Calculated properties

When Au4AlGa3O8 in P1 is calculated with r²SCAN+rVV10 (remark: doubtful: it includes the strain energy of another functional's geometry), the formation energy per atom is -1.27 eV per atom.
We ran MACE-MPA-0 (machine-learned potential) on ordered Sn$_{0.1}$Ge$_{0.9}$ in I-4m2 and found that its formation energy per atom is 0.02 eV per atom.
We ran BLYP on Mo$_2$NiCo intermetallic in P4/mmm (remark: doubtful: it includes the strain energy of another functional's geometry) and found that its formation energy per atom is 0.07 eV per atom.
When TiMoCo3Pt3 in P-4m2 is calculated with PET-OMat-S (machine-learned potential), the formation energy per atom is -0.31 eV per atom.
When CCo$_2$P$_2$Sr$_2$ in C2/m is calculated with PBEsol, the formation energy per atom is -0.63 eV per atom.
When hafnium niobium molybdenum germanide (HfNb$_3$Mo$_2$Ge$_4$) in Amm2 is calculated with PBEsol, the formation energy per atom is -0.44 eV per atom.
We ran r²SCAN on LaAuOS in Cmme and found that its formation energy per atom is -2.25 eV per atom.
We ran rev-vdW-DF2 on ZnSnS3 in R-3 and found that its formation energy per atom is -0.58 eV per atom.
We ran PBEsol on AlC$_2$Hf$_7$N$_2$ in Pmm2 and found that its formation energy per atom is -0.90 eV per atom.
When MnPt$_6$Ni intermetallic in P4/mmm is calculated with PBEsol, the formation energy per atom is -0.19 eV per atom.
When Ni$_3$AuIn$_2$ intermetallic in P6/mmm is calculated with LDA, the formation energy per atom is -0.06 eV per atom.
When TaAl6 in C2/m is calculated with HSE06, the formation energy per atom is -0.09 eV per atom.
When yttrium gallium iodide (YGaI) in P-3m1 is calculated with vdW-DF2, the formation energy per atom is -1.15 eV per atom.
When strontium ruthenium iron phosphide (SrRuFeP$_2$) in I-4m2 is calculated with r²SCAN, the formation energy per atom is -0.85 eV per atom.
We ran r²SCAN+rVV10 on Ni2CuAl3 in P3m1 and found that its formation energy per atom is -0.20 eV per atom.
We ran LDA on lead cadmium tin sulfide (Pb$_2$CdSnS$_4$) in R-3m and found that its formation energy per atom is -0.57 eV per atom.
We ran LDA on Ba4Ga3Si in Pmm2 (remark: doubtful: it includes the strain energy of another functional's geometry) and found that its formation energy per atom is -0.38 eV per atom.
We ran HSE06+D3(BJ) on C$_{16}$H$_{22}$Br$_6$F$_2$N$_2$Sn in P-1 and found that its formation energy per atom is -0.36 eV per atom.
When Cu$_5$MgS$_5$Se in P3m1 is calculated with HSE06 (remark: doubtful: it includes the strain energy of another functional's geometry), the formation energy per atom is -0.28 eV per atom.
When Ga5NAs3Bi in R3m is calculated with HSE06 (remark: doubtful: it includes the strain energy of another functional's geometry), the formation energy per atom is -0.12 eV per atom.
When Ag2In2Te3Se in Pc is calculated with HSE06, the formation energy per atom is -0.44 eV per atom.
We ran HSE06 on AsGa$_2$In$_2$P$_2$Sb in C2 (remark: doubtful: it includes the strain energy of another functional's geometry) and found that its formation energy per atom is -0.32 eV per atom.
When Ba2Cu4In3Ga in P-4m2 is calculated with PET-OMat-S (machine-learned potential), the formation energy per atom is -0.17 eV per atom.
We ran BLYP on As$_4$Ga$_4$HgSe in R3m (remark: doubtful: it includes the strain energy of another functional's geometry) and found that its formation energy per atom is -0.36 eV per atom.
We ran r²SCAN on AsBGaP in Pmm2 and found that its formation energy per atom is -0.17 eV per atom.
When Nb$_6$CrOsRu$_4$ intermetallic in Immm is calculated with r²SCAN, the formation energy per atom is -0.22 eV per atom.
We ran rVV10 on Au$_4$Ag$_2$Cd$_3$ intermetallic in C2/m (remark: doubtful: it includes the strain energy of another functional's geometry) and found that its formation energy per atom is -0.05 eV per atom.
When C$_7$H$_6$N$_4$Se in P-1 is calculated with LDA (remark: doubtful: it includes the strain energy of another functional's geometry), the formation energy per atom is 0.06 eV per atom.
We ran r²SCAN on F$_6$GeNaRb in P312 and found that its formation energy per atom is -2.96 eV per atom.
We ran PET-MAD-S 1.6 (machine-learned potential) on Ag$_2$Au$_3$CuIn$_4$Sn$_2$ in Pmm2 and found that its formation energy per atom is -0.11 eV per atom.
We ran MACE-MPA-0 (machine-learned potential) on ordered Ta$_{0.625}$Nb$_{0.375}$N in Amm2 and found that its formation energy per atom is -1.10 eV per atom.
When Ag7Cu in R-3m is calculated with PBEsol, the formation energy per atom is 0.03 eV per atom.